[HSE] luzonite Ga3AlAs4 (P-43m), Ru on Al's site, an ordered alloy: shortest Ru–As bond length, q = -2 = 2.42 Å, Δr(Ru) from the lattice site, q = -2 = 0.00 Å
[r²SCAN] Ga7AlAs8 (F-43m), point defect Ru_Ga, ordered alloy, Wyckoff position 4a, coordinated by 4 As at an average distance of 2.46 Å: shortest Ru–As bond length, q = +1 = 2.38 Å, Δr(Ru) from the lattice site, q = +1 = 0.05 Å, shortest Ru–As bond length, q = 0 = 2.38 Å, Δr(Ru) from the lattice site, q = 0 = 0.03 Å, shortest Ru–As bond length, q = -1 = 2.36 Å, Δr(Ru) from the lattice site, q = -1 = 0.15 Å